[r2SCAN with a full core hole] amorphous InGaZnO4 of low density (5.24 g/cm³), O atom (of a hydroxyl; neighbours Ga at 1.84 Å (which has 4 O), Zn at 2.00 Å (4 O); H at 0.982 Å; 0.98 Å from the defect) at interstitial H (charge +1; as a hydroxyl; nearest metals Ga at 2.3 Å, Zn at 2.6 Å, Zn at 2.8 Å, Ga at 3.3 Å and In at 3.5 Å), 1 eV broadening, energy scale calibrated to ZnO's measured peak (remark: not checked against measurements; a learned potential made the glass): O K-edge peak absorption cross section (single peak) = 1.45 Mb
[rev-vdW-DF2] SiH(NMe2)3 adsorbed on bare Co(0001), coverage 1.19 per nm², reacted: split into SiC6H18N3 (on Co) and H (on Co), 1 Si-H bond opened (remark: the same calculation in r2SCAN+rVV10 missed its lab check; other products may be lower): energy change on reactive adsorption of the gas-phase molecule (negative if exothermic) = -2.17 eV
[rev-vdW-DF2] Ru(Me-amd)(CO) adsorbed on Ru(10-11), Me-amd: N,N'-dimethylacetamidinate (remark: close to its periodic image, so may depend on the cell's size): d(C–C) in the adsorbate = 1.51 Å, Ru–C bond length in the adsorbate = 1.96 Å, C–O bond length in the adsorbate = 1.24 Å
[HSE06-D3//r2SCAN+rVV10] SiF2 adsorbed on H-terminated Si(100)-(2×1) with one H per dimer atom, molecular adsorption, coverage 0.85 nm⁻² (remark: not checked against measurements; at best metastable, as a reacted form is lower in r2SCAN+rVV10): binding energy to the surface (negative if bound) = -0.57 eV
[LDA] rock-salt MgO, (111) film at -2% biaxial strain, space group R-3m, pseudocubic axes a ≤ b ≤ c (remark: the same calculation in PBEsol on the r2SCAN+rVV10 structure missed its lab check): optical dielectric constant along the a axis = 3.07, relative permittivity at optical frequencies for E ∥ b = 3.07, ε_∞ along c = 3.07
[LAK on r2SCAN geometries] a-In–Ga–Zn–O with cation ratio In:Ga:Zn = 4:2:3, O atom (bonded to 1 In and 3 Zn; 3.61 Å from the defect) at an O vacancy (charge 0; the missing O was bonded to 1 In, 1 Ga and 1 Zn; nearest metals Ga at 1.6 Å, Zn at 1.7 Å, In at 2.3 Å, In at 3.0 Å and Zn at 3.1 Å) (remark: such values missed their lab check; a learned potential made the glass): oxygen-17 quadrupolar coupling C_Q = 2.38 MHz
[transition-state theory on r2SCAN+rVV10] amorphous SiO2 surface bearing 4.1 OH groups per nm², reaction O-[C6H15Si]* + Hf(NMe2)4 → O-Hf(NMe2)3* + [C6H15Si]NMe2 (Hf(NMe2)4 = tetrakis(dimethylamido)hafnium) at a full inhibitor layer of butyl(dimethylamino)dimethylsilane (bound by SiMe2(nBu)(NMe2) + H* → SiC6H15* + C2H7N; 2.1 per nm²), 10 Pa gas pressure, 1.45 nm² cell (remark: not checked against measurements; from a constrained structure, not a true saddle; one patch of a glass that a learned potential made; the slab has a lower form; the true top may be higher; with estimated vibrations): log10 of the prefactor of the reaction from the adsorbed state in s⁻¹ at 250 °C = 9.9, log10 of the rate constant from the adsorbed state in s⁻¹ at 250 °C = -7.2
[r²SCAN] amorphous In-Ga-Zn oxide (In:Ga:Zn = 1:2:1), O atom (bonded to 2 In and 1 Ga; 3.93 Å from the defect) at interstitial H (charge -1; as a hydroxyl; nearest metals Zn at 2.3 Å, Zn at 2.4 Å, Ga at 2.5 Å, In at 2.7 Å and In at 3.0 Å) (remark: such values missed their lab check; a learned potential made the glass; metals trap two of the electrons, and in HSE06 such forms are almost never as stable as charge +1; the sign means little, as η is near 1): oxygen-17 quadrupolar coupling C_Q = 4.34 MHz, asymmetry η_Q of the quadrupole coupling tensor = 0.93
[PBEsol on r2SCAN+rVV10 geometries] Fe_Ti–V_O at the 180° (100) DW in t-PbTiO3, with a and b clamped to SrTiO3, charge +1, defect at (0.5, 0.5, 0.5) and (0, 0.5, 0.5) of the non-polar parent's cell, one defect per 65 Å² of wall (remark: not checked against measurements; uncorrected for its images' field, which can attract the wall): energy of attraction between the defect and the domain wall (negative if they repel) = 0.303 eV, abs(E_domain 1 − E_domain 2) of the defect = 0.001 eV
[ωB97M-V//ωB97X-D3(BJ)] gas-phase reaction SiH2(SH)⁻ → SiH(SH)⁻ + H (remark: not checked against measurements): ΔE_diss(0 K) = 3.24 eV
[LAK + Landauer transport] CsCl-structured NiAl(110) on both sides of 15.5 O atoms per square nanometre, bottom-up layer sequence, 0° between close-packed rows (remark: the same calculation in r2SCAN missed its lab check on sharp joins of pure metals; an idealized interface; a lower structure may exist): areal resistance = 9.97 fΩ m², electron reflection coefficient R (mean) = 91.1 %, area-normalized Landauer conductance = 0.09142 ×10¹⁵ S/m²
[PBE0-D3(BJ)/SMD//B3LYP-D4] F⁻-mediated Si–N bond scission in aqueous solution at a SiF-NH vertex of the Si4(NH)6 cage (silicon nitride cluster model, H on the other vertices), plus 3 explicit H2O, etchant conc. 1 M, proceeding associatively (remark: this method missed its lab check): Gibbs free energy of the reactant complex relative to the separated reactants at 25 °C = 24.7 kJ/mol, Gibbs free energy of the first transition state (Si-F bond formation) relative to the separated reactants at 25 °C = 58.8 kJ/mol, free energy of intermediate 1 (adduct) at 25 °C with respect to the separated reactants = 25.4 kJ/mol, relative Gibbs energy of TS2 (hydrogen transfer, 25 °C, separated reactants as zero) = 39.3 kJ/mol, Gibbs free energy change from the separated reactants to the second intermediate, an adduct, at 25 °C = 37.3 kJ/mol, ΔG of the product complex vs. separated reactants (25 °C) = -56.4 kJ/mol